Computed values

[RPBE-D3//r2SCAN+rVV10] SiCl4 adsorbed on α-cristobalite SiO2(101) with 4.9 OCH3 per nm², coverage 0.61 per nm², reacted: split into SiCl3 (on O) and CH3Cl (with CH3 from the surface, unbound), 1 Si-Cl bond opened (remark: not checked against measurements; other products may be lower): reactive adsorption energy from the gas (negative if exothermic) = -1.09 eV
[r2SCAN+rVV10] HCl on an initially clean (110) surface of GaAs, coverage 0.74 per nm², reacted: split into Cl (on Ga) and H (on As), 1 Cl-H bond opened (remark: this method missed its lab check; other products may be lower): reactive adsorption energy from the gas (negative if exothermic) = -1.09 eV
[RPBE-D3//r2SCAN+rVV10] SiMe2Cl2 adsorbed on amorphous Al2O3 with 7.2 OH per nm², coverage 0.90 per nm², reacted: split into SiC2H6Cl (on O) and Cl (unbound), 1 Si-Cl bond opened (remark: not checked against measurements; one small patch, and a learned potential made the glass; the surface is metastable, as it has a lower form; other products may be lower): reactive adsorption energy from the gas (negative if exothermic) = -1.35 eV
[rev-vdW-DF2//r2SCAN+rVV10] SOCl2 adsorbed on Si(100)-(2×1), with one H on each dimer atom, coverage 0.85 per nm², reacted: split into SOCl (on Si) and Cl (on Si), 1 S-Cl bond opened (remark: not checked against measurements; other products may be lower): reactive adsorption energy from the gas (negative if exothermic) = -1.69 eV
[r2SCAN+rVV10] HexSH adsorbed on bare RuO2(110), coverage 0.85 per nm², reacted: split into C6H13S (on Ru) and H (on O), 1 S-H bond opened (remark: this method missed its lab check; the slab's magnetism is unchecked; the slab's magnetism is probably much exaggerated; other products may be lower): reactive adsorption energy from the gas (negative if exothermic) = -3.11 eV
[vdW-DF2] SiH₄ on unpassivated, bare Co(0001), coverage 1.19 per nm², reacted: split into SiH3 (on Co) and H (on Co), 1 Si-H bond opened (remark: the same calculation in r2SCAN+rVV10 missed its lab check): reactive adsorption energy from the gas (negative if exothermic) = -0.70 eV
[rev-vdW-DF2] H₂ on unpassivated, bare Pt(111), coverage 0.94 per nm², reacted: split into 2 × H (on Pt), 1 H-H bond opened (remark: the same calculation in r2SCAN+rVV10 missed its lab check; other products may be lower): reactive adsorption energy from the gas (negative if exothermic) = -0.90 eV
[r2SCAN+rVV10] NH adsorbed on β-Si3N4(0001) with 6.0 NH2 and 6.0 NH per nm², coverage 0.67 per nm², reacted: N2H3 (with NH2 from the surface, on Si) (remark: not checked against measurements; other products may be lower): reactive adsorption energy from the gas (negative if exothermic) = -2.50 eV
[ωB97M-V//r2SCAN+rVV10] adsorbed SiH₂I₂ on amorphous InGaZnO₄ at an OH coverage of 6.9 groups per nm², coverage 0.86 per nm², reacted: split into SiH2 (on O), I (on Zn) and I (on In), 2 I-Si bonds opened (remark: not checked against measurements; one small patch, and a learned potential made the glass; the surface is metastable, as it has a lower form; other products may be lower): reactive adsorption energy from the gas (negative if exothermic) = -3.73 eV
[ωB97M-V//r2SCAN+rVV10] H₂O/diamond(100)-2×1 (bare, symmetric dimers), coverage 0.99 per nm², reacted: split into OH (on C) and H (on C), 1 O-H bond opened (remark: the same calculation in r2SCAN+rVV10 missed its lab check; other products may be lower): reactive adsorption energy from the gas (negative if exothermic) = -3.34 eV
[RPBE-D3//r2SCAN+rVV10] GaCl₃ adsorbed on hydroxylated wurtzite ZnO(0001) with 5.6 bridging OH per nm², coverage 0.92 per nm², reacted: split into GaCl2 (on O and Zn) and Cl (on Zn), 1 Ga-Cl bond opened (remark: not checked against measurements; the slab has an unscreened polarization field; counts from the monomer, though the vapour can be largely dimers; other products may be lower): reactive adsorption energy from the gas (negative if exothermic) = -3.76 eV
[rev-vdW-DF2] acetic acid vapor adsorbed on unpassivated Ti(0001), coverage 0.84 per nm², reacted: split into C2H3O (on Ti) and OH (on Ti), 1 C-O bond opened (remark: the same calculation in r2SCAN+rVV10 missed its lab check; the program warned about an electronic state; other products may be lower): reactive adsorption energy from the gas (negative if exothermic) = -6.09 eV
[rev-vdW-DF2] Ga(iPr)3 adsorbed on bare Cu(111), coverage 0.67 per nm², reacted: split into GaC6H14 (on Cu) and C3H7 (on Cu), 1 Ga-C bond opened (remark: the same calculation in r2SCAN+rVV10 missed its lab check; other products may be lower): reactive adsorption energy from the gas (negative if exothermic) = -1.35 eV
[HSE06-D3//r2SCAN+rVV10] CF₂ on fluorinated m-HfO₂(001) (7.6 bridging F/nm²), coverage 0.95 per nm², reacted: split into CF (on Hf and O) and F (on Hf), 1 C-F bond opened (remark: not checked against measurements; one of several forms of this termination; the surface is metastable, as it has a lower form; other products may be lower): reactive adsorption energy from the gas (negative if exothermic) = -2.75 eV
[RPBE-D3//r2SCAN+rVV10] TiCl₄ precursor or reactant on an unpassivated monoclinic ZrO₂(001) surface, coverage 0.93 per nm², reacted: split into TiCl3 (on O and Zr) and Cl (on Zr), 1 Ti-Cl bond opened (remark: not checked against measurements; the surface is metastable, as it has a lower form; other products may be lower): reactive adsorption energy from the gas (negative if exothermic) = -2.86 eV
[vdW-DF2] SiCl₄/(2×1)-O/Mo(110) with half a monolayer of threefold-site O, coverage 0.89 per nm², reacted: split into SiCl3 (on O) and Cl (on Mo), 1 Si-Cl bond opened (remark: not checked against measurements; other products may be lower): reactive adsorption energy from the gas (negative if exothermic) = -1.47 eV
[vdW-DF2] (benzene)(1,3-cyclohexadiene)ruthenium adsorbed on W(110), with half a layer of O in threefold hollows (2×1), coverage 0.88 per nm², reacted: split into RuC6H8 (on O and W) and C6H6 (unbound), 6 Ru-C bonds opened (remark: not checked against measurements; other products may be lower): reactive adsorption energy from the gas (negative if exothermic) = -2.51 eV
[rev-vdW-DF2] ZrCl4 adsorbed on bare TiN(111), ending in Ti, coverage 1.08 per nm², reacted: split into ZrCl2 (on Ti) and 2 × Cl (on Ti), 2 Zr-Cl bonds opened (remark: the same calculation in r2SCAN+rVV10 missed its lab check; other products may be lower): reactive adsorption energy from the gas (negative if exothermic) = -5.65 eV
[RPBE-D3//r2SCAN+rVV10] HCl adsorbed on Ge(100)-(2×1), with one OH and one H on each dimer, and every OH on the same side of the row, coverage 0.78 per nm², reacted: split into Cl (on Ge) and OH2 (with OH from the surface, unbound), 1 Cl-H bond opened (remark: not checked against measurements; other products may be lower): reactive adsorption energy from the gas (negative if exothermic) = -1.18 eV
[rev-vdW-DF2] Pt(MeCp)Me3 adsorbed on bare θ-TaN(0001), ending in Ta, coverage 1.12 per nm², reacted: split into PtC6H7 (on Ta) and 3 × CH3 (on Ta), 3 Pt-C bonds opened (remark: the same calculation in r2SCAN+rVV10 missed its lab check; the surface is metastable, as it has a lower form; other products may be lower): reactive adsorption energy from the gas (negative if exothermic) = -7.83 eV
[rev-vdW-DF2//r2SCAN+rVV10] hexafluoroacetylacetone (enol) adsorbed on bare AlN(10-10), coverage 1.08 per nm², reacted: split into C5H2O2F5 (on Al and N) and F (on Al), 1 O-H and 1 C-F bonds opened and 1 O-H bond formed (remark: not checked against measurements; other products may be lower): reactive adsorption energy from the gas (negative if exothermic) = -5.05 eV
[vdW-DF2] SiH3(NEt2) adsorbed on bare Rh(111), coverage 1.01 per nm², reacted: split into SiC4H10N (on Rh) and 3 × H (on Rh), 3 Si-H bonds opened (remark: the same calculation in r2SCAN+rVV10 missed its lab check): reactive adsorption energy from the gas (negative if exothermic) = -2.48 eV
[r2SCAN+rVV10] SiHCl3 adsorbed on bare bixbyite Y2O3(111), coverage 0.52 per nm², reacted: split into SiHCl2 (on O) and Cl (on Y), 1 Si-Cl bond opened (remark: not checked against measurements; other products may be lower): reactive adsorption energy from the gas (negative if exothermic) = -4.02 eV
[vdW-DF2] SiMe3Cl adsorbed on Ru(0001), with a quarter layer of O in hcp hollows (2×2), coverage 0.99 per nm², reacted: split into SiC3H9 (on O) and Cl (on Ru), 1 Si-Cl bond opened (remark: not checked against measurements; other products may be lower): reactive adsorption energy from the gas (negative if exothermic) = -1.51 eV
[r2SCAN+rVV10] WF6 adsorbed on bare bixbyite In2O3(111), coverage 0.56 per nm², reacted: split into WF5 (on In and O) and F (on In), 1 W-F bond opened (remark: not checked against measurements; other products may be lower): reactive adsorption energy from the gas (negative if exothermic) = -3.32 eV
[r2SCAN+rVV10] In(CH3)3 adsorbed on the clean InP(110) surface, coverage 0.68 per nm², reacted: split into InC2H6 (on In and P) and CH3 (on P), 1 In-C bond opened (remark: this method missed its lab check; other products may be lower): reactive adsorption energy from the gas (negative if exothermic) = -1.92 eV
[r2SCAN+rVV10] SiI₄ on bare C54-phase TiSi₂(001), coverage 0.64 per nm², reacted: split into Si (on Si and Ti) and 4 × I (on Ti), 4 I-Si bonds opened (remark: not checked against measurements; the thin slab distorts; the surface is metastable, as it has a lower form; other products may be lower): reactive adsorption energy from the gas (negative if exothermic) = -6.47 eV
[vdW-DF2] HCl adsorbed on bare ZrN(100), coverage 0.73 per nm², reacted: split into Cl (on Zr) and H (on Zr), 1 Cl-H bond opened (remark: the same calculation in r2SCAN+rVV10 missed its lab check): reactive adsorption energy from the gas (negative if exothermic) = -2.85 eV